| compound | case | functional | remark | E$_{ad}$ (negative values indicate attraction to the surface) [eV] |
|---|---|---|---|---|
| SF$_6$ precursor or reactant on a fluorinated α-Al$_2$O$_3$(0001) surface with 15.3 bridging fluorine atoms per nm² | associative (non-dissociative) adsorption at 0.73 nm⁻² | RPBE-D3//r²SCAN+rVV10 | not checked against measurements | -0.17 |
| MgCp2 adsorbed on Si(111), with one CH3 on each top Si atom | associative (non-dissociative) adsorption at 0.87 nm⁻² | rev-vdW-DF2//r²SCAN+rVV10 | not checked against measurements | -0.33 |
| HCl adsorbate on the (101) surface of α-cristobalite SiO$_2$ bearing 2.4 Me3SiO– and 2.4 OH groups per nm² | associative (non-dissociative) adsorption at 0.61 nm⁻² | RPA@PBEsol//r²SCAN+rVV10 | not checked against measurements; distant slab atoms move, so it may depend on the cell's size; one of several forms of this termination | -0.30 |